Calculated properties

DFT (PBE) predicts that a neutral As vacancy (VAs) in Cu₂As (space group P4/nmm, tetragonal) (24-atom host supercell, Cu-rich regime) (remark: doubtful: it includes the strain energy of another functional's geometry) has an E_form of 1.06 eV.
rSCAN gives a neutral Ni vacancy (VNi) in PtCuNi (space group F4̄3m, cubic) (relative to the pure elements, supercell of 24 atoms) (remark: doubtful: it includes the strain energy of another functional's geometry) an E_form of 0.58 eV.